| Formula | System | Theory | Remark | Result |
|---|---|---|---|---|
| gallium zinc oxide (amorphous, 1 Ga per 5 Zn) | Zn atom (bonded to 4 O at 1.96 to 2.04 Å) (the higher in coupling of 2 such), pristine structure from quench run 5 | r2SCAN with semicore states | such values missed their lab check; a learned potential made the glass | zinc-67 quadrupolar coupling C_Q 44.4 MHz |
| amorphous In-Zn oxide (In:Zn = 1:1) | Zn atom (bonded to 4 O at 1.91 to 2.25 Å), defect-free, quenched sample 5 | r2SCAN with semicore states | such values missed their lab check; a learned potential made the glass | zinc-67 quadrupolar coupling C_Q 38.4 MHz |
| amorphous InGaZnO4 (cooled at 3 K/ps) | Zn atom (bonded to 5 O; to 4 O without the defect; 3.72 Å from the defect) at an O vacancy (charge +2; the missing O was bonded to 2 In and 1 Ga; nearest metals In at 2.0 Å, Ga at 2.1 Å, Ga at 2.5 Å, In at 2.7 Å and Ga at 3.3 Å) | LAK on r2SCAN geometries | such values missed their lab check; a learned potential made the glass | zinc-67 quadrupolar coupling C_Q 15.3 MHz |
| amorphous InGaZnO_x (In/Ga/Zn molar ratio 2/1/3) | Zn atom (bonded to 4 O; 1.91 Å from the defect) at an O vacancy (charge 0; the missing O was bonded to 2 In and 2 Zn; nearest metals Zn at 1.4 Å, In at 1.8 Å, Zn at 1.9 Å, In at 2.5 Å and In at 3.5 Å) | LAK on r2SCAN geometries | such values missed their lab check; a learned potential made the glass | zinc-67 quadrupolar coupling C_Q -6.2 MHz |
| amorphous In-Zn oxide (In:Zn = 1:5) | Zn atom (bonded to 4 O; 3.69 Å from the defect) at interstitial H (charge -1; as H on metal; nearest metals Zn at 1.7 Å, Zn at 1.7 Å, Zn at 2.9 Å, Zn at 3.1 Å and Zn at 3.2 Å) | r2SCAN | such values missed their lab check; a learned potential made the glass; usually not the lowest form at this charge; the sign means little, as η is near 1 | zinc-67 quadrupolar coupling C_Q 16.1 MHz; EFG asymmetry parameter η 0.98 |
| amorphous In-Zn oxide (In:Zn = 1:2) | Zn atom (neighbours O at 1.90, 2.02 and 2.05 Å; H at 1.60 Å; nearest metal Zn at 2.92 Å; 1.6 Å from the defect) at interstitial H (charge -1; as H on metal; nearest metals Zn at 1.6 Å, In at 2.2 Å, Zn at 2.4 Å, In at 3.1 Å and Zn at 3.1 Å) | r2SCAN | such values missed their lab check; a learned potential made the glass; usually not the lowest form at this charge | zinc-67 quadrupolar coupling C_Q -23.6 MHz; EFG asymmetry parameter η 0.72 |
| gallium zinc oxide (amorphous, 1 Ga per 2 Zn) | Zn atom (bonded to 4 O; 2.67 Å from the defect) at an O vacancy holding two H (charge 0; as two H on metals; the missing O was bonded to 1 Ga and 3 Zn; nearest metals Zn at 2.0 Å, Ga at 2.2 Å, Zn at 2.3 Å, Zn at 2.3 Å and Ga at 3.3 Å) | r2SCAN | such values missed their lab check; a learned potential made the glass | zinc-67 quadrupolar coupling C_Q -15.9 MHz; EFG asymmetry parameter η 0.58 |
| amorphous InGaZnO_x (In/Ga/Zn molar ratio 5/1/6) | Zn atom (bonded to 4 O; 2.71 Å from the defect) at interstitial H (charge -1; as a hydroxyl; nearest metals Zn at 2.5 Å, Zn at 2.6 Å, Ga at 2.6 Å, Zn at 2.7 Å and Zn at 3.0 Å) | LAK on r2SCAN geometries | such values missed their lab check; a learned potential made the glass; it may ionize in a larger cell; metals trap two of the electrons, and in HSE06 such forms are almost never as stable as charge +1; includes a lasting rearrangement of the glass | zinc-67 quadrupolar coupling C_Q 38.8 MHz |
| amorphous Ga-Zn oxide (Ga:Zn = 1:1) | Zn atom (neighbours O at 1.96, 1.97, 2.04 and 2.05 Å; nearest metal Zn at 2.65 Å; 3.93 Å from the defect) at an O vacancy (charge +2; the missing O was bonded to 2 Ga and 1 Zn; nearest metals Ga at 3.0 Å, Zn at 3.0 Å, Ga at 3.0 Å, Ga at 3.0 Å and Ga at 3.7 Å) | r2SCAN | such values missed their lab check; a learned potential made the glass; includes a lasting rearrangement of the glass | zinc-67 quadrupolar coupling C_Q -17.0 MHz; EFG asymmetry parameter η 0.75 |